DFT results

Q: What does r²SCAN give for the point defect In$_{Ge}$ in Ge1 O5 Sn1 Sr1 (C2/c) (1-in-4 replacement)?
A: The net spin moment of the cell is 1 μB and the largest spin moment on one atom is 0.251 μB.

Task: estimate the r²SCAN result for the point defect V$_{Ga}^{0}$ in Br4 Cs1 Ga1 (Pnma) (24-atom supercell).
Answer: net spin moment of the cell 1 μB and largest spin moment on one atom 0.328 μB

Q: What does PBEsol+D3 give for the point defect N$_{O}$ in Al1 C2 K1 O6 (R-3) (16.7% N substitution)?
A: The net spin moment of the cell is 1 μB and the largest spin moment on one atom is 0.300 μB.

Task: estimate the r2SCAN+rVV10 result for the point defect V$_{Ga}^{0}$ (site 3 of 3) in Al1 Ga3 N3 P1 (Pm) (32-atom supercell).
Answer: net spin moment of the cell 1 μB and largest spin moment on one atom 0.318 μB

Q: What does LDA give for the point defect Sb$_{Ga}$ in As1 Ga1 (12.5% Sb substitution)?
A: The net spin moment of the cell is 0.000 μB and the largest spin moment on one atom is 0.000 μB.

Q: What does PBEsol give for the point defect Nb$_{Cr}$ in Cr1 Mo2 O6 V1 (R3) (1-in-4 replacement) (remark: doubtful)?
A: The net spin moment of the cell is 0.000 μB and the largest spin moment on one atom is 0.000 μB.

Task: estimate the AK13 result for the point defect Ga$_{Zn}$ in Cu2 O4 Zn1 (I4$_{1}$/amd) (1-in-4 replacement) (remark: not the ground state).
Answer: net spin moment of the cell 15 μB and largest spin moment on one atom 0.902 μB

Q: What does r2SCAN+rVV10 give for the point defect W$_{Ga}$ in Ga1 In1 O4 Zn1 (R3m) (1-in-4 replacement) (remark: doubtful: the moment doesn't fit the electron count, so bands are partly filled on this k-mesh)?
A: The net spin moment of the cell is 2.11 μB and the largest spin moment on one atom is 1.012 μB.

Q: What does MS0 give for the point defect Vac$_{V}^{0}$ in Hf1 O8 Sr1 V2 (P-1) (36-atom supercell)?
A: The net spin moment of the cell is 1 μB and the largest spin moment on one atom is 0.361 μB.

Q: What does PBEsol+SOC give for the point defect N$_{O}$ in defect antifluorite Li$_{6}$CoO$_{4}$ (1-in-16 replacement)?
A: The net spin moment of the cell is 12.98 μB, the largest spin moment on one atom is 2.605 μB and the largest orbital moment on one atom, in size is 0.191 μB.

Q: What does optB88-vdW give for the point defect Li$_{Sn}$ in O8 Si1 Sn6 (I-4m2) (1-in-12 replacement) (remark: doubtful)?
A: The net spin moment of the cell is 0.387 μB and the largest spin moment on one atom is 0.048 μB.

Task: estimate the TASK result for the point defect Li$_{i}^{0}$ in Hf1 Mg4 O8 Sn1 (F-43m) (28-atom supercell) (remark: doubtful).
Answer: net spin moment of the cell 0.111 μB and largest spin moment on one atom 0.033 μB